Computed values

| Formula | Space group | Case | Theory | Remark | CBM effective mass [mₑ] |
|---|---|---|---|---|---|
| monoclinic strontium cerium zirconium nitride (Sr2CeZrN4) | P2/m | 1 + 1 superlattice | r²SCAN | doubtful | 0.39 |